Simulation summary

DFT (r2SCAN) gives MgZnO2 (R-3m) (remark: doubtful: it includes the strain energy of another functional's geometry) a total-energy difference E − E(ordered P-3m1) of -2.243 meV/atom.
DFT (LDA) gives Al2SeS (P-6m2) a total-energy difference E − E(ordered P-3m1) of 0.117 meV/atom.
DFT (LDA) predicts that TiMo2N3 (P-6m2) (remark: doubtful: it includes the strain energy of another functional's geometry) has a total-energy difference E − E(ordered P-3m1) of 19.69 meV/atom.
DFT-PBE gives hexagonal HfNbAlC (P63mc, No. 186) (remark: doubtful) a total-energy difference E − E(ordered P-3m1) of -21.03 meV/atom.
PET-MAD-S 1.6 (machine-learned potential) gives monoclinic HfNb3S8 (P2/m, No. 10) (remark: doubtful: it includes the strain energy of another functional's geometry) a total-energy difference E − E(ordered P-3m1) of -0.905 meV/atom.